Simulation summary

Crystal & Space group & Method & Average DOS within approximately ±0.2 eV of the Fermi level [states/eV per atom] & Polarization-averaged intraband plasma energy [eV] & Basal-plane Drude plasma energy ħω_p [eV] & ħω_p,c [eV] & Bulk resistivity × MFP, directional mean [10⁻¹⁶ Ω m²] & in-plane ρλ product [10⁻¹⁶ Ω m²] \\
\hline
Hf2Nb2In & I4/mmm & r²SCAN & 0.838 & 4.763 & 5.619 & 2.221 & 10.51 & 7.610 \\